Calculated properties

Task: estimate the rev-vdW-DF2//r2SCAN+rVV10 result for the reaction [C4H9S]* + Zr(NMe2)4 → NMe2* + [C4H9S]Zr(NMe2)3 (Zr(NMe2)4 = tetrakis(dimethylamido)zirconium) at a full inhibitor layer of butanethiol (bound by BuSH → C4H9S* + ½ H2; 6.1 per nm²), less one molecule per cell, on clean (110) facet of W (1.48 nm² cell) (remark: not checked against measurements; from a constrained structure, not a true saddle; the reference layer relaxed to a lower form).
Answer: transition-state energy relative to the separated reactants 5.00 eV and activation energy from the adsorbed state 5.59 eV

Q: What does optB88-vdW//r2SCAN+rVV10 give for the reaction [C7H5O2]* + HfCl4 → Cl* + [C7H5O2]HfCl3* at a full inhibitor layer of benzoic acid (bound by PhCOOH → C7H5O2* + ½ H2; 5.4 per nm²), less one molecule per cell, on bare Cu(111) (1.48 nm² cell) (remark: not checked against measurements; the top may be a constrained point on the way into the layer)?
A: The transition-state energy relative to the separated reactants is 0.64 eV.

Task: estimate the transition-state theory on ωB97M-V//r2SCAN+rVV10 result for the reaction N-H* + HfCl4 → N-HfCl3* + HCl at a full inhibitor layer of (3-aminopropyl)triethoxysilane (bound by APTES → SiC9H22NO3* + H*; 1.7 per nm²) on amorphous Si3N4 surface with 4.3 NH2 nm⁻² and 4.3 NH nm⁻² (1.16 nm² cell, gas at 10 Pa) (remark: not checked against measurements; its edge-sharing tetrahedra may be unusually reactive; one patch of a glass that a learned potential made; other bonds change too; the reference layer relaxed to a lower form; the slab has a lower form; with estimated vibrations).
Answer: log10 of the rate constant of the reverse reaction in s⁻¹ at 250 °C 9.8, −k_B d ln k_des/d(1/T) of the gaseous product at 250 °C 0.69 eV and log10 of the rate coefficient for desorption of the gaseous product in s⁻¹ at 250 °C 9.1

Task: estimate the transition-state theory on rev-vdW-DF2//r2SCAN+rVV10 result for the reaction HfCl4 → HfCl3* + Cl* at a full inhibitor layer of trimethoxy(propyl)silane (bound by Si(nPr)(OMe)3 → SiC6H15O3* + ½ H2; 1.4 per nm²), less one molecule per cell, on clean (0001) facet of Co (1.47 nm² cell, gas at 10 Pa) (remark: not checked against measurements; from a constrained structure, not a true saddle; the product can fall back, so it assumes a further step that takes 1 s; with estimated vibrations).
Answer: log10(net TOF / s⁻¹) at 150 °C, without competing reactions -0.8, log10(net TOF / s⁻¹) at 250 °C, without competing reactions -0.4 and log10(net TOF / s⁻¹) at 350 °C, without competing reactions -0.2